Hf2PbC (hafnium lead carbide) (P63/mmc, hexagonal) (r2SCAN structure) was studied in PBEsol + Boltzmann transport with a constant relaxation time (remark: the same calculation in r2SCAN missed its lab check on Hall coefficients for a constant mean free path; so anisotropic that a polycrystal's value can lie far from the mean), where its initial slope dρ_H/dB of the ordinary Hall resistivity for B ∥ a at 295 K (negative if electron-like) equals -4.48 ×10⁻¹⁰ m³/C, its ordinary weak-field Hall coefficient at 295 K with the field along the c axis (negative for electron-like carriers) equals -1.40 ×10⁻¹⁰ m³/C and its orientationally averaged weak-field ordinary Hall coefficient at 295 K equals -3.46 ×10⁻¹⁰ m³/C. Within r2SCAN+SOC + Boltzmann transport with a constant mean free path, InPtLa (P-62m, hexagonal) (r2SCAN structure) (remark: the same calculation in r2SCAN missed its lab check) is found to have an initial slope dρ_H/dB of the ordinary Hall resistivity for B ∥ a at 295 K (negative if electron-like) of 2.03 ×10⁻¹⁰ m³/C, an ordinary weak-field Hall coefficient at 295 K with the field along the c axis (negative for electron-like carriers) of 6.73 ×10⁻¹⁰ m³/C and an orientationally averaged weak-field ordinary Hall coefficient at 295 K of 3.59 ×10⁻¹⁰ m³/C. Within HSE06 + Boltzmann transport with a constant relaxation time, C49 titanium disilicide (r2SCAN structure, axes a < c < b) (remark: the same calculation in r2SCAN missed its lab check on Hall coefficients for a constant mean free path; a component's sign depends on the scattering that is assumed; so anisotropic that a polycrystal's value can lie far from the mean) is found to have an initial slope dρ_H/dB of the ordinary Hall resistivity for B ∥ a at 295 K (negative if electron-like) of -14.1 ×10⁻¹⁰ m³/C, an ordinary Hall coefficient for B ∥ b and ωcτ ≪ 1 at 295 K (RH < 0 for electrons) of -1.88 ×10⁻¹⁰ m³/C, an ordinary weak-field Hall coefficient at 295 K with the field along the c axis (negative for electron-like carriers) of -3.88 ×10⁻¹⁰ m³/C and an orientationally averaged weak-field ordinary Hall coefficient at 295 K of -6.63 ×10⁻¹⁰ m³/C. Sn4AuNi2 (R-3m, rhombohedral) (r2SCAN structure) was studied in HSE06 + Boltzmann transport with a constant relaxation time (remark: the same calculation in r2SCAN missed its lab check on Hall coefficients for a constant mean free path; the mean Hall coefficient's sign depends on the scattering that is assumed; so anisotropic that a polycrystal's value can lie far from the mean), where its initial slope dρ_H/dB of the ordinary Hall resistivity for B ∥ a at 295 K (negative if electron-like) equals 0.930 ×10⁻¹⁰ m³/C, its ordinary weak-field Hall coefficient at 295 K with the field along the c axis (negative for electron-like carriers) equals 1.01 ×10⁻¹⁰ m³/C and its orientationally averaged weak-field ordinary Hall coefficient at 295 K equals 0.958 ×10⁻¹⁰ m³/C. Within PBEsol + Boltzmann transport with a constant mean free path, PdSn4 (Ccce) (r2SCAN structure, axes c < a < b) (remark: the same calculation in r2SCAN missed its lab check; the mean Hall coefficient's sign depends on the scattering that is assumed) is found to have an initial slope dρ_H/dB of the ordinary Hall resistivity for B ∥ a at 295 K (negative if electron-like) of -2.58 ×10⁻¹⁰ m³/C, an ordinary Hall coefficient for B ∥ b and ωcτ ≪ 1 at 295 K (RH < 0 for electrons) of 1.43 ×10⁻¹⁰ m³/C, an ordinary weak-field Hall coefficient at 295 K with the field along the c axis (negative for electron-like carriers) of -1.49 ×10⁻¹⁰ m³/C and an orientationally averaged weak-field ordinary Hall coefficient at 295 K of -0.881 ×10⁻¹⁰ m³/C. Within PBEsol + Boltzmann transport with a constant mean free path, beta-yttrium trialuminide (R-3m, rhombohedral) (r2SCAN structure) (remark: the same calculation in r2SCAN missed its lab check; the mean Hall coefficient's sign depends on the scattering that is assumed) is found to have an initial slope dρ_H/dB of the ordinary Hall resistivity for B ∥ a at 295 K (negative if electron-like) of 3.52 ×10⁻¹⁰ m³/C, an ordinary weak-field Hall coefficient at 295 K with the field along the c axis (negative for electron-like carriers) of -6.00 ×10⁻¹⁰ m³/C and an orientationally averaged weak-field ordinary Hall coefficient at 295 K of 0.346 ×10⁻¹⁰ m³/C. Within r2SCAN + Boltzmann transport with electron-phonon scattering, AuCd-type PtMo (axes b < a < c) (remark: this method missed its lab check on Hall coefficients for a constant mean free path; so anisotropic that a polycrystal's value can lie far from the mean) is found to have an initial slope dρ_H/dB of the ordinary Hall resistivity for B ∥ a at 295 K (negative if electron-like) of 4.87 ×10⁻¹⁰ m³/C, an ordinary Hall coefficient for B ∥ b and ωcτ ≪ 1 at 295 K (RH < 0 for electrons) of 6.36 ×10⁻¹⁰ m³/C, an ordinary weak-field Hall coefficient at 295 K with the field along the c axis (negative for electron-like carriers) of 2.32 ×10⁻¹⁰ m³/C, an orientationally averaged weak-field ordinary Hall coefficient at 295 K of 4.51 ×10⁻¹⁰ m³/C and a μ_Hall (295 K, e-ph scattering only, from direction-averaged quantities) of 25 cm2/V·s. LiB (lithium monoboride) (P63/mmc, hexagonal) (r2SCAN structure) was studied in r2SCAN + Boltzmann transport with a constant relaxation time (remark: this method missed its lab check on Hall coefficients for a constant mean free path; the lattice has imaginary phonons at 295 K in one or more functionals; the mean Hall coefficient's sign depends on the scattering that is assumed; so anisotropic that a polycrystal's value can lie far from the mean), where its initial slope dρ_H/dB of the ordinary Hall resistivity for B ∥ a at 295 K (negative if electron-like) equals 1.09 ×10⁻¹⁰ m³/C, its ordinary weak-field Hall coefficient at 295 K with the field along the c axis (negative for electron-like carriers) equals 7.88 ×10⁻¹⁰ m³/C and its orientationally averaged weak-field ordinary Hall coefficient at 295 K equals 3.35 ×10⁻¹⁰ m³/C.